DFT results

PBEsol ΔSCF on r2SCAN+rVV10 geometries run on HfO2 (amorphous, bare surface), surface Hf atom (bonded to 5 O, and to O of the adsorbate; 1.7 Å below the adsorbate-free surface's top heavy atom) beside reacted acetic acid (split into C2H3O2 (on Hf) and H (on O)), surface coverage 0.84 nm⁻² (remark: its lab check passed, but had no case like this; one small patch, and a learned potential made the glass; its calibration, in a metal, may not carry over; other products may be lower; less sure for a transition metal in a compound) finished: binding energy E_b of the hafnium 4f7/2 level with respect to the vacuum level of the surface without adsorbates (calibrated to one measured line) = 21.67 eV